Computed values

N1 Ti1 W1 (P3m1), using the TiWC cell parameters
functional: PBE
density of states within about 0.2 eV of the Fermi energy: 0.466 states/eV per atom
average Fermi velocity: 5.026 10⁵ m/s

C1 Hf1 N1 Zr1 (P4/mmm), using the TiHfCN cell parameters
functional: PBE
density of states within about 0.2 eV of the Fermi energy: 0.212 states/eV per atom
average Fermi velocity: 9.030 10⁵ m/s

MoTaC2 (P-3m1)
functional: LDA
density of states within about 0.2 eV of the Fermi energy: 0.559 states/eV per atom
average Fermi velocity: 3.960 10⁵ m/s

Al1 Ge1 H1 Pb1 (P3m1), using the BaAlGeH cell parameters
functional: LDA
density of states within about 0.2 eV of the Fermi energy: 0.144 states/eV per atom
average Fermi velocity: 5.633 10⁵ m/s

ordered Ti$_{0.5}$Zr$_{0.5}$Ni (Fm$\bar{3}$m), using the TiNi$_2$Al cell parameters
functional: LDA
density of states within about 0.2 eV of the Fermi energy: 1.143 states/eV per atom
average Fermi velocity: 3.649 10⁵ m/s
largest local spin magnetic moment μ$_{spin}$: 0.000 Bohr magnetons

C1 Hf1 N2 Zr2 (P3m1)
functional: PBEsol
density of states within about 0.2 eV of the Fermi energy: 0.286 states/eV per atom
Hill-averaged shear modulus G$_H$: 174.9 GPa
polycrystalline Young's modulus (Hill): 429.1 GPa
elastic tensor component C$_{11}$: 488.5 GPa
elastic tensor component C$_{12}$: 136.2 GPa
elastic tensor component C$_{13}$: 162.6 GPa

Pt1 Ru5 (R32)
functional: PBE
density of states within about 0.2 eV of the Fermi energy: 0.900 states/eV per atom

fluorite-type lutetium dihydride (Fm$\bar{3}$m)
functional: rSCAN
density of states within about 0.2 eV of the Fermi energy: 0.179 states/eV per atom
average Fermi velocity: 7.737 10⁵ m/s

Cu3 Ni1 (P$\bar{6}$m2)
functional: revPBE
density of states within about 0.2 eV of the Fermi energy: 0.508 states/eV per atom
average Fermi velocity: 5.468 10⁵ m/s

Ag1 Au1 Pd2 Sn1 (P3m1), using the Pd$_2$AuInSn cell parameters
functional: r2SCAN
density of states within about 0.2 eV of the Fermi energy: 0.392 states/eV per atom
direction-averaged Drude plasma frequency: 6.174 eV
bare in-plane plasma frequency ω$_p$,ab: 6.630 eV
ω$_p$ ∥ c: 5.142 eV
bulk resistivity × MFP, directional mean: 11.36 10⁻¹⁶ Ω m²
ρλ figure of merit for basal-plane transport: 10.12 10⁻¹⁶ Ω m²

orthorhombic platinum silicide
functional: PBE
density of states within about 0.2 eV of the Fermi energy: 0.230 states/eV per atom

MoRu2Al (P4/mmm), on the lattice of TiRu2Al
functional: PBEsol
density of states within about 0.2 eV of the Fermi energy: 0.625 states/eV per atom
average Fermi velocity: 3.995 10⁵ m/s
direction-averaged Drude plasma frequency: 4.860 eV
bare in-plane plasma frequency ω$_p$,ab: 4.526 eV
ω$_p$ ∥ c: 5.467 eV
bulk resistivity × MFP, directional mean: 10.18 10⁻¹⁶ Ω m²

Mo1 Ni1 (Pm$\bar{3}$m)
functional: r2SCAN
density of states within about 0.2 eV of the Fermi energy: 1.428 states/eV per atom
average Fermi velocity: 3.451 10⁵ m/s

hexagonal vanadium disilicide
functional: LDA
density of states within about 0.2 eV of the Fermi energy: 0.574 states/eV per atom

purple plague (AuAl2) (Fm-3m), -0.8% biaxial strain in the (110) plane
functional: PBE+SOC
density of states within about 0.2 eV of the Fermi energy: 0.282 states/eV per atom
average Fermi velocity: 10.29 10⁵ m/s

Pb1 Zn2 (Fm$\bar{3}$m)
functional: WC
density of states within about 0.2 eV of the Fermi energy: 0.266 states/eV per atom
average Fermi velocity: 10.77 10⁵ m/s
elastic tensor component C$_{11}$: 35.68 GPa
elastic tensor component C$_{12}$: 54.28 GPa
elastic tensor component C$_{44}$: -66.79 GPa

rock-salt ScN (Fm-3m), at 2 GPa
functional: LDA
density of states within about 0.2 eV of the Fermi energy: 0.037 states/eV per atom

beryllium (P6$_3$/mmc), under uniaxial strain of +2.4% in the [0001] direction, other dimensions fixed
functional: optB88-vdW
density of states within about 0.2 eV of the Fermi energy: 0.056 states/eV per atom
direction-averaged Drude plasma frequency: 5.246 eV
bare in-plane plasma frequency ω$_p$,ab: 5.593 eV
ω$_p$ ∥ c: 4.471 eV
bulk resistivity × MFP, directional mean: 22.25 10⁻¹⁶ Ω m²
ρλ figure of merit for basal-plane transport: 20.14 10⁻¹⁶ Ω m²

Ba1 Sn5 (P6/mmm)
functional: r2SCAN
density of states within about 0.2 eV of the Fermi energy: 0.474 states/eV per atom

Pb2 Si1 (Fm$\bar{3}$m)
functional: SCAN
density of states within about 0.2 eV of the Fermi energy: 0.467 states/eV per atom
average Fermi velocity: 8.034 10⁵ m/s

TiMo (Pm-3m)
functional: rev-vdW-DF2
density of states within about 0.2 eV of the Fermi energy: 1.713 states/eV per atom
average Fermi velocity: 4.204 10⁵ m/s

CsCl-type ScRu, -1% biaxial strain parallel to (001)
functional: PBE
density of states within about 0.2 eV of the Fermi energy: 0.926 states/eV per atom
average Fermi velocity: 5.179 10⁵ m/s
E$_{strain}$: 2.588 meV/atom
mean in-plane stress σ$_∥$ (positive = tensile): -2.608 GPa

211 MAX phase Nb$_2$AlC, (10$\bar{1}$0)-plane biaxial strain: -4.5%, cell clamped out of plane
functional: PBEsol
density of states within about 0.2 eV of the Fermi energy: 0.357 states/eV per atom
E$_{strain}$: 90.38 meV/atom
mean in-plane stress σ$_∥$ (positive = tensile): -24.91 GPa

ordered W$_{0.5}$Mo$_{0.5}$ (P4/nmm)
functional: PBEsol
density of states within about 0.2 eV of the Fermi energy: 0.539 states/eV per atom
Hill-averaged shear modulus G$_H$: 140.4 GPa
polycrystalline Young's modulus (Hill): 364.9 GPa
elastic tensor component C$_{11}$: 519.8 GPa
elastic tensor component C$_{12}$: 196.7 GPa
elastic tensor component C$_{13}$: 194.8 GPa

dibarium nitride (R$\bar{3}$m)
functional: PBEsol
density of states within about 0.2 eV of the Fermi energy: 0.670 states/eV per atom
average Fermi velocity: 2.784 10⁵ m/s
direction-averaged Drude plasma frequency: 2.232 eV
bare in-plane plasma frequency ω$_p$,ab: 2.622 eV
ω$_p$ ∥ c: 1.091 eV
bulk resistivity × MFP, directional mean: 29.36 10⁻¹⁶ Ω m²

In (I4/mmm), +1.5% biaxial strain in the (001) plane
functional: PBEsol+SOC
density of states within about 0.2 eV of the Fermi energy: 0.447 states/eV per atom
average Fermi velocity: 14.83 10⁵ m/s

Ge1 Ru1 Ti1 (P4/nmm)
functional: PBE
density of states within about 0.2 eV of the Fermi energy: 0.457 states/eV per atom

dhcp lanthanum (P6$_3$/mmc)
functional: r2SCAN
density of states within about 0.2 eV of the Fermi energy: 1.529 states/eV per atom
average Fermi velocity: 3.086 10⁵ m/s
Hill-averaged shear modulus G$_H$: 13.79 GPa
polycrystalline Young's modulus (Hill): 34.50 GPa
elastic tensor component C$_{11}$: 42.72 GPa
elastic tensor component C$_{12}$: 16.96 GPa
lab value: shear modulus = 14.9 GPa (dhcp), Young's modulus = 36.6 GPa (298 K)

W2Si3 (I4/mmm), on the lattice of W2Al3
functional: LDA
density of states within about 0.2 eV of the Fermi energy: 0.617 states/eV per atom

CsCl-type YZn, +2% biaxial strain parallel to (001)
functional: AM05
density of states within about 0.2 eV of the Fermi energy: 1.110 states/eV per atom
average Fermi velocity: 2.963 10⁵ m/s
E$_{strain}$: 5.083 meV/atom
mean in-plane stress σ$_∥$ (positive = tensile): 2.011 GPa

B1 V2 (P$\bar{3}$m1), using the CV$_2$ cell parameters
functional: LDA
density of states within about 0.2 eV of the Fermi energy: 0.657 states/eV per atom
average Fermi velocity: 3.477 10⁵ m/s

TaMo2 (I4/mmm)
functional: PBEsol
density of states within about 0.2 eV of the Fermi energy: 0.429 states/eV per atom
average Fermi velocity: 7.964 10⁵ m/s
direction-averaged Drude plasma frequency: 7.183 eV
bare in-plane plasma frequency ω$_p$,ab: 7.395 eV
ω$_p$ ∥ c: 6.739 eV
bulk resistivity × MFP, directional mean: 8.675 10⁻¹⁶ Ω m²